Formula, Symmetry, Method, Remark, Net magnetic moment [μB/atom]
cubic iron vanadium fluoride (FeVF6), "Fm-3m, cubic", r²SCAN+U, -, 0.38
cubic sodium calcium phosphide (NaCaP), "F-43m, cubic", r²SCAN, -, 0.00
tetragonal chromium arsenate, "I41md, tetragonal", PBE+U, -, 0.00
rhombohedral Zr2TeSe, "R3m, rhombohedral", r²SCAN, -, 0.00
cubic rubidium lithium scandium iodide (Rb2LiScI6), "Fm-3m, cubic", r²SCAN+rVV10, -, 0.00
rhombohedral calcium rhodium oxide (Ca2Rh3O8), "R-3m, rhombohedral", r²SCAN, the magnetic order is undecided, 0.08
Ca6PdPb, Immm, r²SCAN, -, 0.00
tetragonal hafnium copper silicide (HfCuSi2), "P4/nmm, tetragonal", r²SCAN, -, 0.00
CsRbTc2Cl6, Fm-3m, HSE, -, 0.00
monoclinic thallium magnesium hafnium sulfide (Tl2MgHfS4), "C2/c, monoclinic", r²SCAN+rVV10, -, 0.00
rhombohedral lead chromium osmium oxide (Pb2CrOsO6), "R-3, rhombohedral", r²SCAN, -, 0.00
monoclinic ZrBrCl, "P21/m, monoclinic", r²SCAN+rVV10, -, 0.00
orthorhombic magnesium nickel ruthenium boride (MgNiRuB2), "F222, orthorhombic", GGA-PBE, -, 0.00
AgBiF4, P4/mmm, r²SCAN, -, 0.00
triclinic sodium copper iron oxide (Na2CuFe3O8), "P1, triclinic", r²SCAN, -, 0.00
Cs3Sb3O8, P-3m1, r²SCAN, -, 0.00